Formula; Space group; System; Functional; Result
rhombohedral Zr5Zn2C3; R-3m, rhombohedral; -; PET-MAD-S 1.6 (machine-learned potential); "G_Hill 70.84 GPa; modulus of elasticity (Hill average) 178.8 GPa; elastic modulus C11 268.4 GPa; elastic modulus C12 73.64 GPa; elastic modulus C13 58.90 GPa; elastic modulus C33 214.7 GPa"
tetragonal InAl4PSb4; I-4, tetragonal; at 1 GPa; GGA-PBEsol; volume per atom 27.4 Å^3/atom
monoclinic HfNb2MoC4; C2/m, monoclinic; -; r²SCAN; electronic DOS in a window of about ±0.2 eV centered on the Fermi energy 0.410 states/eV per atom
tetragonal HfMo7; P4/mmm, tetragonal; -; WC; electronic DOS in a window of about ±0.2 eV centered on the Fermi energy 0.517 states/eV per atom